First-principles data

When a substitutional chlorine impurity at the tellurium site in SnGa$_4$Sb$_2$Te in I$\bar{4}$2m, no. 121 (1/4 substitution) is calculated with BEEF-vdW (remark: doubtful), the substitutional energy is 0.0 eV.

We ran r2SCAN on a substitutional arsenic impurity at the nickel site in ilmenite-type TiNiO$_3$ (1/8 substitution) (remark: not the ground state) and found that its substitutional energy is 2.7 eV.

When the (010) facet of CdBeSe$_2$ in Pmc2$_1$, no. 26 (thickness t = 13.9 Å) is calculated with PBEsol, the CBM depth below vacuum is 3.7 eV.

When the (100) facet of Hg$_2$MgSe$_3$ in Imm2, no. 44 (thickness t = 4.3 Å) is calculated with HSE06, the CBM depth below vacuum is 3.7 eV.

When YOs2Si2 in I4/mmm is calculated with LDA, the D(E) averaged from about 0.2 eV below to about 0.2 eV above E$_F$ is 0.576 states/eV per atom.

We ran r2SCAN+rVV10 on RhAuSn2 in P-3m1 (remark: doubtful: it includes the strain energy of another functional's geometry) and found that its ΔE$_f$ is -0.4 eV/atom.

When a neutral Mo vacancy in MoAs2 in Cmc21 (36-atom cell, As-rich) is calculated with r2SCAN, the energy of formation is 1.3 eV.

We ran r2SCAN+D4 on BiSr$_8$Sb$_3$O$_2$ in Amm2, no. 38 (remark: doubtful: it includes the strain energy of another functional's geometry) and found that its ΔE$_f$ is -1.8 eV/atom.

When a neutral nitrogen vacancy (next to 5 Ti) in NbTiCN in P$\bar{6}$m2, no. 187 (36-atom supercell, referenced to the pure elements) is calculated with r2SCAN, the energy of formation is 3.5 eV.

We ran SevenNet-l3i5+D3(BJ) (machine-learned potential) on Al$_2$CO in I$\bar{4}$2d, no. 122 and found that its incompressibility is 178 GPa.

We ran r2SCAN on the (10$\bar{1}$0) facet of Al$_3$AgLa$_3$Ge$_2$ in P$\bar{6}$2m, no. 189 (thickness t = 6.3 Å) and found that its work function φ is 2.5 eV.

When a substitutional zirconium impurity at the molybdenum site in rocksaline MoMgN$_2$ (1/8 substitution) is calculated with HSE06, the theoretical widest band gap in the vicinity of the Fermi level is 0.375 eV and the theoretical energy separation between the highest filled and lowest empty states is 0.000 eV.

We ran r2SCAN on Al substituting for Ge (site 5 of 7) in Ge7C5 in Cm (1 in 21) and found that its a-axis lattice constant is 12.22 Å, its b is 3.133 Å, its cell length c is 9.553 Å, its average distance from the impurity site to the 2 nearest atoms is 1.969 Å and its relative change in volume per atom is 0.187 %.

We ran HSEsol on Mg3AgIn in Pm-3m and found that its D(E) averaged from about 0.4 eV below to about 0.4 eV above E$_F$ is 0.292 states/eV per atom.

We ran HSE06 on CuSc$_5$Se$_6$S$_2$ in R3m, no. 160 and found that its ΔE$_f$ is -1.8 eV/atom.

We ran HSE06 on the (11$\bar{2}$0) facet of K$_5$RbP$_2$ in P3m1, no. 156 (thickness t = 14.1 Å) and found that its surface energy σ is 0.2 J/m².

When Co$_2$YSi$_2$ in I4/mmm, no. 139 is calculated with MACE-MPA-0 (machine-learned potential), the ΔE$_f$ is -0.8 eV/atom.

When a substitutional magnesium impurity at the indium site in InCa$_5$ in P4/mmm, no. 123 (1/4 substitution) is calculated with PBEsol, the D(E) averaged from about 0.4 eV below to about 0.4 eV above E$_F$ is 1.011 states/eV per atom.

When SnGaY$_2$Ge in Cm, no. 8 is calculated with PBEsol, the incompressibility is 75 GPa.

We ran HSE06 on a substitutional chromium impurity at the vanadium site in V$_2$CaO$_6$ in C2/m, no. 12 (with 8.33% chromium) (remark: doubtful) and found that its theoretical widest band gap in the vicinity of the Fermi level is 3.308 eV.

We ran PBEsol on Ag substituting for Au in TiAu2Al in Fm-3m (1 in 16) and found that its D(E) averaged from about 0.4 eV below to about 0.4 eV above E$_F$ is 0.640 states/eV per atom.

When BeTe in F$\bar{4}$3m, no. 216 is calculated with r2SCAN, the conduction-band effective mass is 0.36 m_e.

When Pd$_4$Se$_7$S in P3m1, no. 156 is calculated with r2SCAN+D3(BJ), the D(E) averaged from about 0.4 eV below to about 0.4 eV above E$_F$ is 0.366 states/eV per atom and the excess enthalpy over a mechanical mixture of P$\bar{3}$m1 PdSe$_2$ and P$\bar{3}$m1 PdS$_2$ is 2.015 meV/atom.

We ran HSE06 on Ga$_7$Fe$_5$Sc in Imm2, no. 44 and found that its D(E) averaged from about 0.4 eV below to about 0.4 eV above E$_F$ is 0.285 states/eV per atom, its DOS spin polarization near E$_F$ is -22.38 % and its largest local magnetic moment (spin contribution) is 2.980 Bohr magnetons.